Calculations on TiNiP (P21/m) with DFT-r2SCAN yield a N(E_F) of 0.74 per eV per atom.